| formula | space group | system | theory | remark | result |
|---|---|---|---|---|---|
| TaTi2S2Se4 | Cm | - | PBEsol+DMFT | - | maximum PM-phase persistent d-shell moment 0.121 Bohr magnetons; max. instantaneous d moment 1.498 Bohr magnetons; quasiparticle mass enhancement 1.111 |
| MoRh2Ga | I4/mmm | - | PBEsol+DMFT | - | maximum PM-phase persistent d-shell moment 0.459 Bohr magnetons; max. instantaneous d moment 1.823 Bohr magnetons; quasiparticle mass enhancement 1.304 |
| MnPdGa2 | P4/mmm | - | PBEsol+DMFT | not the ground state | maximum PM-phase persistent d-shell moment 2.345 Bohr magnetons; max. instantaneous d moment 2.834 Bohr magnetons |
| Cu2Se3 | R-3m | - | PBEsol+DMFT | - | maximum PM-phase persistent d-shell moment 0.017 Bohr magnetons; max. instantaneous d moment 0.490 Bohr magnetons; quasiparticle mass enhancement 1.009 |
| Sr2CoN2O8 | C2/m | - | PBEsol+DMFT | - | maximum PM-phase persistent d-shell moment 2.858 Bohr magnetons; max. instantaneous d moment 2.889 Bohr magnetons |
| SrBi3Fe3TiO12 | R3 | - | PBEsol+DMFT | - | maximum PM-phase persistent d-shell moment 4.690 Bohr magnetons; max. instantaneous d moment 4.720 Bohr magnetons |
| CrCoGe | P63/mmc | - | PBEsol+DMFT | - | maximum PM-phase persistent d-shell moment 2.198 Bohr magnetons; max. instantaneous d moment 2.811 Bohr magnetons |
| TiFe4Zn | F-43m | +1.6% (110) biaxial strain | PBEsol+DMFT | - | maximum PM-phase persistent d-shell moment 0.993 Bohr magnetons; max. instantaneous d moment 1.990 Bohr magnetons; quasiparticle mass enhancement 2.406 |
| FeCl2F6 | R-3 | - | PBEsol+DMFT | - | maximum PM-phase persistent d-shell moment 2.954 Bohr magnetons; max. instantaneous d moment 3.166 Bohr magnetons |
| Ru13Sn3 | Pm-3m | - | PBEsol+DMFT | - | maximum PM-phase persistent d-shell moment 1.472 Bohr magnetons; max. instantaneous d moment 1.988 Bohr magnetons |
| TaRhCoZn | F-43m | +3.6% (110) biaxial strain | PBEsol+DMFT | - | maximum PM-phase persistent d-shell moment 0.414 Bohr magnetons; max. instantaneous d moment 1.460 Bohr magnetons; quasiparticle mass enhancement 1.454 |
| Nb4Sn3 | I4/mmm | - | PBEsol+DMFT | - | maximum PM-phase persistent d-shell moment 0.101 Bohr magnetons; max. instantaneous d moment 1.750 Bohr magnetons; quasiparticle mass enhancement 1.112 |
| Zr2CoNi | Amm2 | - | PBEsol+DMFT | - | maximum PM-phase persistent d-shell moment 0.107 Bohr magnetons; max. instantaneous d moment 1.433 Bohr magnetons; quasiparticle mass enhancement 1.115 |
| BaAg2CuF8 | I-4 | at 15 GPa | PBEsol+DMFT | - | maximum PM-phase persistent d-shell moment 0.974 Bohr magnetons; max. instantaneous d moment 0.990 Bohr magnetons |
| Hf2Pt2Co2ZnGa | P-4m2 | at 4.5 GPa | PBEsol+DMFT | - | maximum PM-phase persistent d-shell moment 0.869 Bohr magnetons; max. instantaneous d moment 1.546 Bohr magnetons; quasiparticle mass enhancement 2.608 |
| Ca3Cu2O5 | Immm | -0.5% (010) biaxial strain | PBEsol+DMFT | doubtful: the run may have ended in a false, metastable or unconverged electronic or spin state | maximum PM-phase persistent d-shell moment 0.526 Bohr magnetons; max. instantaneous d moment 0.862 Bohr magnetons; quasiparticle mass enhancement 5.126 |
| Fe4Co3Ni | I4/mmm | - | PBEsol+DMFT | - | maximum PM-phase persistent d-shell moment 2.307 Bohr magnetons; max. instantaneous d moment 2.609 Bohr magnetons |
| YNi2Ge2 | I4/mmm | - | PBEsol+DMFT | - | maximum PM-phase persistent d-shell moment 0.087 Bohr magnetons; max. instantaneous d moment 0.987 Bohr magnetons; quasiparticle mass enhancement 1.221 |
| BaRhIrSn2 | I-4m2 | -1.2% biaxial strain in the (100) plane | PBEsol+DMFT | - | maximum PM-phase persistent d-shell moment 0.039 Bohr magnetons; max. instantaneous d moment 1.135 Bohr magnetons; quasiparticle mass enhancement 1.042 |
| Sc4WMn5 | P4/mmm | - | PBEsol+DMFT | - | maximum PM-phase persistent d-shell moment 2.311 Bohr magnetons; max. instantaneous d moment 2.806 Bohr magnetons |
| Mg4CuO5 | Immm | - | PBEsol+DMFT | - | maximum PM-phase persistent d-shell moment 0.929 Bohr magnetons; max. instantaneous d moment 0.965 Bohr magnetons |
| niobium carbide | P-6m2 | uniaxial strain ε = -1.6% along [0001] | PBEsol+DMFT | - | maximum PM-phase persistent d-shell moment 0.120 Bohr magnetons; max. instantaneous d moment 1.657 Bohr magnetons; quasiparticle mass enhancement 1.077 |
| SbNi2GaO6 | R3 | - | PBEsol+DMFT | - | maximum PM-phase persistent d-shell moment 1.878 Bohr magnetons; max. instantaneous d moment 1.913 Bohr magnetons |
| ordered Ta0.5Nb0.5S2 | P-3m1 | -2% (0001) biaxial strain | PBEsol+DMFT | - | maximum PM-phase persistent d-shell moment 0.219 Bohr magnetons; max. instantaneous d moment 1.688 Bohr magnetons; quasiparticle mass enhancement 1.072 |
| MnFe4Al3 | P4/mmm | uniaxial strain ε = +1% along [001] | PBEsol+DMFT | - | maximum PM-phase persistent d-shell moment 1.729 Bohr magnetons; max. instantaneous d moment 2.513 Bohr magnetons; quasiparticle mass enhancement 2.467 |
| Ni4Cu3 | I4/mmm | -1.5% (001) biaxial strain | PBEsol+DMFT | - | maximum PM-phase persistent d-shell moment 0.278 Bohr magnetons; max. instantaneous d moment 1.012 Bohr magnetons; quasiparticle mass enhancement 2.085 |
| Pd3Pt2Fe3 | R-3m | fixed Co3Pt2Fe3 cell | PBEsol+DMFT | - | maximum PM-phase persistent d-shell moment 2.626 Bohr magnetons; max. instantaneous d moment 2.828 Bohr magnetons |
| Co2BiCu2In | P3m1 | - | PBEsol+DMFT | - | maximum PM-phase persistent d-shell moment 0.597 Bohr magnetons; max. instantaneous d moment 1.454 Bohr magnetons; quasiparticle mass enhancement 1.727 |
| Mn5Sn6 | Immm | fixed Mn5Ga6 cell | PBEsol+DMFT | - | maximum PM-phase persistent d-shell moment 1.376 Bohr magnetons; max. instantaneous d moment 2.216 Bohr magnetons; quasiparticle mass enhancement 2.425 |
| Cr2Te2ClI | Pmm2 | fixed Cr2Se2ClI cell | PBEsol+DMFT | - | maximum PM-phase persistent d-shell moment 3.390 Bohr magnetons; max. instantaneous d moment 3.591 Bohr magnetons |
| Ti3Ru | Fm-3m | at 7.5 GPa | PBEsol+DMFT | - | maximum PM-phase persistent d-shell moment 0.635 Bohr magnetons; max. instantaneous d moment 1.765 Bohr magnetons; quasiparticle mass enhancement 1.363 |
| NbSi2O6 | P-31m | - | PBEsol+DMFT | - | maximum PM-phase persistent d-shell moment 0.936 Bohr magnetons; max. instantaneous d moment 1.475 Bohr magnetons |